{"compound": "InB4Sb5", "space_group": "Imm2, No. 44", "method": "PET-OMAD-S (machine-learned potential)", "E_form [eV atom⁻¹]": 0.39}
{"compound": "Au3Si", "space_group": "P63/mmc, No. 194", "method": "r2SCAN", "E_form [eV atom⁻¹]": 0.22}
{"compound": "KCdP", "space_group": "P-6m2", "method": "RPA@r2SCAN", "E_form [eV atom⁻¹]": -0.41}
{"compound": "HPbSI", "space_group": "C2/m, No. 12", "method": "rVV10", "E_form [eV atom⁻¹]": -0.62}
{"compound": "Ga2AlNP2", "space_group": "I-4m2, No. 119", "method": "PBEsol+D3(BJ)", "remark": "doubtful: it includes the strain energy of another functional's geometry", "E_form [eV atom⁻¹]": -0.31}
{"compound": "TaNb2Ti2N5", "space_group": "P3m1, No. 156", "method": "BEEF-vdW", "E_form [eV atom⁻¹]": -1.19}
{"compound": "Sr8Co3Ru", "space_group": "Pm-3m, No. 221", "method": "HSE06", "remark": "doubtful", "E_form [eV atom⁻¹]": 0.35}
{"compound": "FeGaSi", "space_group": "F-43m, No. 216", "method": "PET-OMat-S (machine-learned potential)", "E_form [eV atom⁻¹]": -0.06}